Simulation summary

first intermediate in the aqueous cleavage of the P-F bond of [PH(O)2-F]⁻ by acid hydrolysis with H3O⁺, 3 further explicit waters, etchant at 1 mol/L, associative path; at this point: adduct by ωB97M-V/SMD//B3LYP-D4 => P-F Wiberg bond order (bond to the leaving group) 0.40, intrinsic atomic orbital charge on the central P 1.97 e, intrinsic atomic orbital charge on the leaving F -0.68 e